DFT results

According to PET-MAD-S 1.6 (machine-learned potential), C2GeSi3 [#8] has a volume of 13.2 A^3/atom. According to GGA-PBEsol, O4TaW [#31] (remark: doubtful: it includes the strain energy of another functional's geometry) has a heat of formation of -2.29 eV/atom.